First-principles data

Crystal, Case, Functional, Remark, BE(F 1s) relative to E_vac of the surface prior to adsorption (single-line experimental calibration) [eV]
aminated (001)-oriented monoclinic HfO₂ with surface densities of 3.8 nm⁻² for bridging NH₂ and 3.8 nm⁻² for bridging OH, "F atom (bonded to B, and to Hf of the surface) of intact adsorbed BF3, adsorbate coverage of 0.95 per nm²", r2SCAN ΔSCF on r2SCAN+rVV10 geometries, "its lab check passed, but had no case like this; the surface is metastable, as it has a lower form", 690.46